{"compound": "KBiO2", "space_group": "C2/c", "method": "hybrid DFT (HSE06)", "calculated bandgap energy [eV]": 2.72}
{"compound": "Rb2B4O5(OH)4·H2O", "space_group": "#2", "method": "DFT (r2SCAN)", "average electron effective mass [mₑ]": 0.59}
{"compound": "Au2ScCa", "space_group": "#123", "method": "DFT (r2SCAN)", "Ca 3d PDOS at E_F (states/eV/Ca atom)": 0.33, "Sc 3d PDOS at E_F (states/eV/Sc atom)": 1.13, "Au 5d PDOS at E_F (states/eV/Au atom)": 0.077}
{"compound": "SnCuBaSb", "space_group": "#63", "system": "Sb-121 Moessbauer spectrometry", "method": "r²SCAN+rVV10", "Sb isomer shift relative to InSb [mm/s]": -0.44, "nuclear quadrupole coupling constant of antimony [mm/s]": -14.82, "main component V_zz of the EFG tensor at Sb [×10²¹ V/m²]": 33.8, "EFG asymmetry parameter η at the Sb site": 0.96}
{"compound": "MgY3La2", "space_group": "#2", "method": "DFT (r2SCAN)", "ρλ along the worst axis [×10⁻¹⁶ Ω m²]": 38.0}
{"compound": "SnPbMg2Cs4", "space_group": "#38", "method": "DFT (r2SCAN)", "average Bader volume of Cs [Å^3]": 46.5, "average Bader volume of Mg [Å^3]": 22.0, "average Bader volume of Pb [Å^3]": 79.5, "average Bader volume of Sn [Å^3]": 78.6}
{"compound": "C14H24Cu2O18", "space_group": "#2", "method": "r²SCAN+rVV10", "electron effective mass for density of states calculations [mₑ]": 9.2, "CB effective density of states at 300 K [cm^-3]": 7e+20, "energy offset of the next same-spin conduction band [eV]": 0.00, "separation between E_c↑ and E_c↓ [eV]": 0.92, "hole mass [mₑ]": 36, "m_h* (DOS) [mₑ]": 10}
{"compound": "HfCu2Cs2Se4", "space_group": "#21", "method": "r²SCAN+rVV10", "volume per atom [Å^3/atom]": 27.9}
{"compound": "ZrAu3LiTe4", "space_group": "#215", "method": "r²SCAN+rVV10", "calculated smallest direct band-gap energy E_g,dir [eV]": 1.12, "calculated band gap with SOC [eV]": 1.08}
{"compound": "AgTiO(PO4)", "space_group": "Pna21", "method": "r²SCAN shifted to the HSE06 gap", "direct absorption edge (α = 1 μm⁻¹) [eV]": 4.22, "calculated absorption onset relative to the band gap [eV]": 0.06, "direct absorption edge (α = 10 μm⁻¹) [eV]": 4.31, "absorption coefficient at 589 nm from direct transitions [per μm]": 0.00, "theoretical maximum power conversion efficiency of a 0.5 μm thick solar cell from direct absorption [%]": 0.0}
{"compound": "Co2YCsBr8", "space_group": "#12", "method": "r²SCAN+U+rVV10", "volume per atom [Å^3/atom]": 34.2}
{"compound": "Sn2CaGe", "space_group": "#123", "method": "DFT (r2SCAN)", "main component V_zz of the EFG tensor at Ge [×10²¹ V/m²]": 9.45, "EFG asymmetry parameter η at the Ge site": 0.00, "absolute value of eQV_zz/h at the germanium nucleus [MHz]": 44.8, "frequency of the uppermost Ge NQR line [MHz]": 7.47}
{"compound": "Y3Ga7Al2", "space_group": "Cmmm", "method": "DFT (r2SCAN)", "volume per atom [Å^3/atom]": 19.6}
{"compound": "Heusler AlHfCu2", "space_group": "#225", "method": "DFT (r2SCAN)", "shear elastic modulus [GPa]": 58.6, "modulus of elasticity [GPa]": 155, "Poisson ratio (ν)": 0.33, "density [g/cc]": 9.45, "bulk modulus [GPa]": 149, "universal elastic anisotropy index": 0.78}
{"compound": "CuNaPO4", "space_group": "#14", "method": "DFT (r2SCAN)", "enthalpy of formation [eV atom⁻¹]": -1.98}
{"compound": "Ce4C2IBr4", "space_group": "#12", "method": "r²SCAN+rVV10", "distance between nearest carbon atoms [Å]": 1.41, "minimum Ce–C interatomic distance [Å]": 2.28, "minimum Ce–Br interatomic distance [Å]": 2.99, "minimum Ce–I interatomic distance [Å]": 3.30}
{"compound": "TlAsO3", "space_group": "#163", "method": "r²SCAN+rVV10 shifted to the HSE06 gap", "n(0)": 2.09, "electronic dielectric constant": 4.35, "refractive index n (λ = 589 nm)": 2.17, "Δn (long-wavelength limit)": 0.014, "birefringence Δn at 589 nm": 0.017, "Abbe number V_d": 18}
{"compound": "ZrHTeCl", "space_group": "#160", "method": "r²SCAN+rVV10", "enthalpy of formation [eV atom⁻¹]": -1.30}
{"compound": "PuBr3-type AmBr3", "method": "hybrid DFT (HSE06)", "calculated smallest direct band-gap energy E_g,dir [eV]": 1.75}
{"compound": "Hf2Sc3YN6", "space_group": "#12", "method": "DFT (r2SCAN)", "main component V_zz of the EFG tensor at Y [×10²¹ V/m²]": -2.61, "EFG asymmetry parameter η at the Y site": 0.32, "main component V_zz of the EFG tensor at Hf [×10²¹ V/m²]": -3.31, "EFG asymmetry parameter η at the Hf site": 0.32, "absolute value of eQV_zz/h at the hafnium nucleus [MHz]": 269, "frequency of the uppermost Hf NQR line [MHz]": 57.1}
{"compound": "Hf4SnTe5", "space_group": "C2/m", "method": "r²SCAN+rVV10", "average Bader volume of Hf [Å^3]": 15.6, "average Bader volume of Sn [Å^3]": 30.9, "average Bader volume of Te [Å^3]": 37.5}
{"compound": "CdBe2BaH8", "space_group": "#164", "method": "DFT (r2SCAN)", "electron effective mass for density of states calculations [mₑ]": 3.2, "CB effective density of states at 300 K [cm^-3]": 1.5e+20, "gap to the next-higher conduction band [eV]": 0.67, "hole mass [mₑ]": 2.2, "m_h* (DOS) [mₑ]": 8.7, "hole effective density of states (Nv) at 300 K [cm^-3]": 6.4e+20}
{"compound": "Ga3VTi5", "space_group": "#193", "method": "DFT (r2SCAN)", "electron occupation of the 3d subshell per titanium atom": 2.9, "titanium 3d band centre (filled states only, Fermi level at zero) [eV]": -1.45, "electron occupation of the 3d subshell per vanadium atom": 3.8, "vanadium 3d band centre (filled states only, Fermi level at zero) [eV]": -1.66, "electron occupation of the 4s subshell per gallium atom": 1.2, "gallium 4s band centre (filled states only, Fermi level at zero) [eV]": -6.91}
{"compound": "Ba2Sr6Ca", "space_group": "C2/m", "method": "DFT (r2SCAN)", "volume per atom [Å^3/atom]": 56.5}